Q: What does DD-RSH-CAM give for interstitial Ti in MgZn7Se8 (F-43m) (an ordered alloy)?
A: The shortest Ti–Se bond length, q = +3 is 2.45 Å, the shortest Ti–Se bond length, q = +2 is 2.73 Å and the shortest Ti–Zn bond length, q = +1 is 2.70 Å.

Task: estimate the optB88-vdW//rev-vdW-DF2 result for CH3OH on acac-precovered Rh(111) (1.3 acac/nm²) (1.57 nm² cell, acac: acetylacetonate) (remark: the same calculation in rev-vdW-DF2 missed its lab check on clean surfaces).
Answer: surface binding energy of the adsorbate, Eb (negative if bound) -0.90 eV

Task: estimate the ωB97X-D3(BJ) result for gaseous InCl2(iPr-amd)⁻ (doublet, anion of: dichloro(N,N'-diisopropylacetamidinato)indium).
Answer: widest Cl–In–N angle 146 ° and θ(N–In–N) 57 °

Task: estimate the transition-state theory on RPBE-D3(0) on r2SCAN+rVV10 geometries result for one He atom on free-standing graphene with a four-atom hole (one C and its three neighbours) (remark: not checked against measurements; rough, by a factor of ten or more; no tunnelling).
Answer: log10 of the number of permeation-barrier crossings per pore per second from feed gas at 1 bar and 25 °C -6.6 and log10 of the number of permeation-barrier crossings per pore per second from feed gas at 1 bar and 400 °C 0.9